At the rev-vdW-DF2 level, monoclinic GeSb2SeTe3 (Cm) ((010) plane strained biaxially by -1%) shows a strain energy of 1.386 meV/atom and an average in-plane stress (σxx + σyy)/2 (tensile > 0) of -0.739 GPa.